Computed values

formula & symmetry & case & theory & remark & result \\
\hline
Mo₂SeS₃ & - & two-dimensional structure, +0.8% uniaxial strain along the shortest lattice vector & DFT (PBE) & - & ionization potential (IP) 5.67 eV \\
Al₁₀WNb & P312 & (0001)-plane biaxial strain: +1% & r2SCAN meta-GGA & - & energy difference ΔE with respect to the unstrained lattice 2.641 meV/atom; average in-plane normal stress (+ tensile, − compressive) 2.651 GPa \\
VTi₂C₃ & Immm & (100)-plane biaxial strain: -1% & PET-OMAD-S (machine-learned potential) & - & energy difference ΔE with respect to the unstrained lattice 2.977 meV/atom; average in-plane normal stress (+ tensile, − compressive) -5.039 GPa \\
Cu₉Ru₃V₄ & P6̄m2 & - & DFT (PBE) & - & formation energy per atom 0.07 eV atom⁻¹ \\
HfZrO4 & P21/m & -1.5% biaxial strain in the (010) plane & TPSS & doubtful: the differences between the cells may be largely numerical noise or rounding & effective mass of electrons 0.85 m₀ \\
Ge2N2O & Cmc21 & - & PBE0@PBE & - & calculated smallest valence-to-conduction band gap at the same k-point 4.867 eV \\
Ti₂NbHfO₈ & P2 & - & DFT (PBEsol) & - & average Nb-site bond length (6 nearest neighbors) 1.994 Å \\
V₂CrRb₃O₈ & P3̄m1 & - & PBE+U & - & largest on-site spin moment 2.880 Bohr magnetons \\